* cubic diamond (carbon), diffusion of interstitial Mo, path: the lowest for long-range travel, charge 0: r2SCAN meta-GGA (remark: this method missed its lab check) ΔP_min, lowest principal value of the transition-state elastic dipole tensor less the orientational average of the ground-state one (P > 0 for expansion) -25.0 eV, middle eigenvalue of ΔP = P_saddle − ⟨P_ground state⟩, with ⟨ ⟩ the average over orientations (positive for lattice expansion) 7.7 eV, largest principal value of the saddle-point elastic dipole tensor relative to the orientationally averaged ground-state dipole tensor (positive for lattice expansion) 28.9 eV
* rhombohedral perovskite lanthanum aluminium oxide, diffusion of interstitial Sb, path: the lowest for long-range travel, charge +3: r2SCAN meta-GGA (remark: rough, as the host's stress is far from linear; a rival form or path lies close; an unconfirmed saddle; not checked against measurements) ΔP_min, lowest principal value of the transition-state elastic dipole tensor less the orientational average of the ground-state one (P > 0 for expansion) 2.4 eV, middle eigenvalue of ΔP = P_saddle − ⟨P_ground state⟩, with ⟨ ⟩ the average over orientations (positive for lattice expansion) 7.3 eV, largest principal value of the saddle-point elastic dipole tensor relative to the orientationally averaged ground-state dipole tensor (positive for lattice expansion) 11.8 eV
* rutile tin(IV) oxide, diffusion of interstitial Ar, path: the lowest for long-range travel along one line, charge 0: DFT (PBEsol) (remark: not checked against measurements) ΔP_min, lowest principal value of the transition-state elastic dipole tensor less the orientational average of the ground-state one (P > 0 for expansion) -0.6 eV, middle eigenvalue of ΔP = P_saddle − ⟨P_ground state⟩, with ⟨ ⟩ the average over orientations (positive for lattice expansion) 1.2 eV, largest principal value of the saddle-point elastic dipole tensor relative to the orientationally averaged ground-state dipole tensor (positive for lattice expansion) 3.5 eV
* fluorite calcium difluoride, diffusion of interstitial Ga, path: the lowest for long-range travel, charge +1: HSE06 hybrid DFT (remark: a rival form or path lies close; not checked against measurements) ΔP_min, lowest principal value of the transition-state elastic dipole tensor less the orientational average of the ground-state one (P > 0 for expansion) 1.1 eV, middle eigenvalue of ΔP = P_saddle − ⟨P_ground state⟩, with ⟨ ⟩ the average over orientations (positive for lattice expansion) 6.7 eV, largest principal value of the saddle-point elastic dipole tensor relative to the orientationally averaged ground-state dipole tensor (positive for lattice expansion) 10.5 eV
* θ-tantalum(III) nitride, migration of the S_N–V_N pair, path: the lowest for long-range travel within one plane: DFT (PBEsol) (remark: a rival form or path lies close; not checked against measurements) ΔP_min, lowest principal value of the transition-state elastic dipole tensor less the orientational average of the ground-state one (P > 0 for expansion) -2.3 eV, middle eigenvalue of ΔP = P_saddle − ⟨P_ground state⟩, with ⟨ ⟩ the average over orientations (positive for lattice expansion) 4.4 eV, largest principal value of the saddle-point elastic dipole tensor relative to the orientationally averaged ground-state dipole tensor (positive for lattice expansion) 11.5 eV
* zinc-blende ZnS, diffusion of interstitial La, path: the lowest for long-range travel, charge +3: DD-r2SCAN (remark: not checked against measurements) ΔP_min, lowest principal value of the transition-state elastic dipole tensor less the orientational average of the ground-state one (P > 0 for expansion) -3.1 eV, middle eigenvalue of ΔP = P_saddle − ⟨P_ground state⟩, with ⟨ ⟩ the average over orientations (positive for lattice expansion) -0.4 eV, largest principal value of the saddle-point elastic dipole tensor relative to the orientationally averaged ground-state dipole tensor (positive for lattice expansion) 8.1 eV
* cubic scandium sesquioxide, diffusion of interstitial Co, path: the lowest for long-range travel, charge +1: r2SCAN meta-GGA (remark: the supercell may bias an open shell's anisotropy; not checked against measurements) ΔP_min, lowest principal value of the transition-state elastic dipole tensor less the orientational average of the ground-state one (P > 0 for expansion) -2.8 eV, middle eigenvalue of ΔP = P_saddle − ⟨P_ground state⟩, with ⟨ ⟩ the average over orientations (positive for lattice expansion) 7.7 eV, largest principal value of the saddle-point elastic dipole tensor relative to the orientationally averaged ground-state dipole tensor (positive for lattice expansion) 9.3 eV
* anatase titanium(IV) oxide, diffusion of interstitial Ni, path: the lowest for long-range travel, charge +2: r2SCAN meta-GGA (remark: a rival form or path lies close; the supercell may bias an open shell's anisotropy; not checked against measurements) ΔP_min, lowest principal value of the transition-state elastic dipole tensor less the orientational average of the ground-state one (P > 0 for expansion) -6.2 eV, middle eigenvalue of ΔP = P_saddle − ⟨P_ground state⟩, with ⟨ ⟩ the average over orientations (positive for lattice expansion) 2.3 eV, largest principal value of the saddle-point elastic dipole tensor relative to the orientationally averaged ground-state dipole tensor (positive for lattice expansion) 5.6 eV
* zircon-type ZrSiO₄, diffusion of interstitial K, path: the lowest for long-range travel along one line, charge +1: r2SCAN meta-GGA (remark: not checked against measurements) ΔP_min, lowest principal value of the transition-state elastic dipole tensor less the orientational average of the ground-state one (P > 0 for expansion) -2.1 eV, middle eigenvalue of ΔP = P_saddle − ⟨P_ground state⟩, with ⟨ ⟩ the average over orientations (positive for lattice expansion) 1.1 eV, largest principal value of the saddle-point elastic dipole tensor relative to the orientationally averaged ground-state dipole tensor (positive for lattice expansion) 3.7 eV
* α-quartz germanium(IV) oxide (P3₁21), diffusion of interstitial Ni, path: the lowest for long-range travel along one line, charge +2: HSE06 hybrid DFT (remark: a rival form or path lies close; the supercell may bias an open shell's anisotropy; not checked against measurements) ΔP_min, lowest principal value of the transition-state elastic dipole tensor less the orientational average of the ground-state one (P > 0 for expansion) -0.8 eV, middle eigenvalue of ΔP = P_saddle − ⟨P_ground state⟩, with ⟨ ⟩ the average over orientations (positive for lattice expansion) -0.5 eV, largest principal value of the saddle-point elastic dipole tensor relative to the orientationally averaged ground-state dipole tensor (positive for lattice expansion) 3.4 eV
* zinc-blende boron nitride, diffusion of interstitial S, path: the lowest for long-range travel, charge 0: DFT (PBEsol) (remark: not checked against measurements) ΔP_min, lowest principal value of the transition-state elastic dipole tensor less the orientational average of the ground-state one (P > 0 for expansion) -24.0 eV, middle eigenvalue of ΔP = P_saddle − ⟨P_ground state⟩, with ⟨ ⟩ the average over orientations (positive for lattice expansion) -2.3 eV, largest principal value of the saddle-point elastic dipole tensor relative to the orientationally averaged ground-state dipole tensor (positive for lattice expansion) 21.7 eV
* cubic yttrium sesquioxide (Ia3̄), diffusion of interstitial Ta, path: the lowest for long-range travel, charge +2: HSE06 hybrid DFT (remark: a change of spin could lower the barrier; the supercell may bias an open shell's anisotropy; not checked against measurements) ΔP_min, lowest principal value of the transition-state elastic dipole tensor less the orientational average of the ground-state one (P > 0 for expansion) -12.4 eV, middle eigenvalue of ΔP = P_saddle − ⟨P_ground state⟩, with ⟨ ⟩ the average over orientations (positive for lattice expansion) 1.0 eV, largest principal value of the saddle-point elastic dipole tensor relative to the orientationally averaged ground-state dipole tensor (positive for lattice expansion) 14.5 eV